Calculated properties

Ag1 I1 O8 S2 [C2/m] by r²SCAN+rVV10 -> energy above the convex hull 0.0 meV/atom, cohesive energy of the solid 3.78 eV per atom, crystallographic density D_x 4.29 g/cm^3, formation energy E_f calculated with spin–orbit coupling (SOC) -0.987 eV per atom
Dy1 Li4 S8 Tm3 [R3̄m] by r²SCAN -> m_e* 0.50 m_e